r2SCAN meta-GGA predicts that HgCo(SeCN)₄ (space group I4̄) has a magnetization M of 0.21 Bohr magnetons per atom.
r2SCAN meta-GGA gives La₃FeSn₃ (space group C2/m) a magnetization M of 0.00 Bohr magnetons per atom.
r2SCAN meta-GGA gives CsRbNpF₆ (space group P3̄1c) a magnetization M of 0.00 Bohr magnetons per atom.
r²SCAN+U gives NaBaMoF₆ (space group P312) a magnetization M of 0.33 Bohr magnetons per atom.